crystal; case; theory; remark; initial-state zinc 1s core-electron binding energy minus its mean value in the film without defects [eV]; initial-state chemical shift of the Zn 1s XPS binding energy from the same atom's defect-free value [eV]
amorphous InGaZnO4 (cooled at 270 K/ps); "Zn atom (bonded to 4 O; 3.89 Å from the defect) at an O vacancy holding one H (charge +1; as H on metal; the missing O was bonded to 2 In, 1 Ga and 1 Zn; nearest metals Ga at 1.8 Å, In at 2.2 Å, In at 2.3 Å, Zn at 2.4 Å and In at 3.6 Å)"; r²SCAN; "not checked against measurements; a learned potential made the glass; without the cell's charged background, about 0.2 eV higher per unit of positive charge; with the core hole its sign may differ"; 0.07; 0.30